LaCuZrN2 in P3m1 was studied in r2SCAN, where its density equals 5.88 g/cm³, its energy above competing phases equals 414 meV/atom and its cohesive energy equals 5.61 eV/atom.
Y3MoN5 in Pnma was studied in r2SCAN, where its density equals 5.24 g/cm³, its energy above competing phases equals 1 meV/atom and its cohesive energy equals 6.15 eV/atom.
Within r2SCAN, Li19Sc4RhGa8 in F-43m is found to have a density of 3.14 g/cm³, an energy above competing phases of 55 meV/atom, a cohesive energy of 2.61 eV/atom and a states at Fermi level of 0.58 per eV per atom.
Within r²SCAN+rVV10, TiCu3P2 in C2/m is found to have a density of 6.06 g/cm³, an energy above competing phases of 27 meV/atom, a cohesive energy of 4.55 eV/atom and a states at Fermi level of 0.23 per eV per atom.